{"compound": "MoW2O9", "space_group": "P-3m1", "method": "PET-OMAD-S (machine-learned potential)", "mean atomic volume [Å³ per atom]": 13.7}